DFT results

[OFR2] HfZrAg (space group I4mm): density of states N(E) averaged over approximately E_F ± 0.2 eV = 0.480 states/eV per atom, average v_F = 4.302 10⁵ m/s
[GGA-PBEsol] (100) LaCoGeN surface (space group P4/nmm), 7.6-Å-thick slab: density of states N(E) averaged over approximately E_F ± 0.2 eV = 0.508 states/eV per atom
[r2SCAN+SOC] IrB3 (space group P63/mmc): density of states N(E) averaged over approximately E_F ± 0.2 eV = 0.363 states/eV per atom
[GGA-PBEsol] (110) La2ScZn surface (space group P4mm), 7.5-Å-thick slab: density of states N(E) averaged over approximately E_F ± 0.2 eV = 1.147 states/eV per atom
[r2SCAN+SOC] (100) IrPdGe2 surface (space group Pmn21), 10.9-Å-thick slab: density of states N(E) averaged over approximately E_F ± 0.2 eV = 0.332 states/eV per atom
[r²SCAN] MoFe4 (space group I4/m) (remark: doubtful): density of states N(E) averaged over approximately E_F ± 0.2 eV = 0.520 states/eV per atom, spin polarization near the Fermi level = 11.06 %, largest local spin magnetic moment μ_spin = 2.453 Bohr magnetons
[r²SCAN] (100) TiNb5 surface (space group Cmmm), 6.9-Å-thick slab: density of states N(E) averaged over approximately E_F ± 0.2 eV = 1.316 states/eV per atom
[HSE] (001) CaIrInGa2Al surface (space group Pmma), 14.2-Å-thick slab: density of states N(E) averaged over approximately E_F ± 0.2 eV = 0.360 states/eV per atom
[GGA-PBEsol] (10-10) ZrAuIn surface (space group P-62m), 6.2-Å-thick slab: density of states N(E) averaged over approximately E_F ± 0.2 eV = 1.040 states/eV per atom
[LDA] Ni3Sn (space group I4/mmm): density of states N(E) averaged over approximately E_F ± 0.2 eV = 0.665 states/eV per atom, average v_F = 3.828 10⁵ m/s
[r²SCAN] (100) Au5Ag2 surface (space group C2/c), 12.8-Å-thick slab: density of states N(E) averaged over approximately E_F ± 0.2 eV = 0.249 states/eV per atom
[GGA-PBEsol] (110) LaPtAuGa2 surface (space group P4/nmm), 8.7-Å-thick slab (remark: doubtful): density of states N(E) averaged over approximately E_F ± 0.2 eV = 0.624 states/eV per atom
[LDA] Sr2Ni3 (space group Immm), (100) surface, 4.2 Å film: density of states N(E) averaged over approximately E_F ± 0.2 eV = 1.938 states/eV per atom
[GGA-PBEsol] (001) IrCo8 surface (space group I4/mmm), 7.0-Å-thick slab: density of states N(E) averaged over approximately E_F ± 0.2 eV = 1.324 states/eV per atom, spin polarization near the Fermi level = -50.68 %, largest local spin magnetic moment μ_spin = 1.841 Bohr magnetons
[r²SCAN] Ag3Cu2 (space group I4/mmm): density of states N(E) averaged over approximately E_F ± 0.2 eV = 0.277 states/eV per atom
[r2SCAN+rVV10] (111) Pd2Ni6N surface (space group Fm-3m), 4.2-Å-thick slab (remark: doubtful): density of states N(E) averaged over approximately E_F ± 0.2 eV = 1.323 states/eV per atom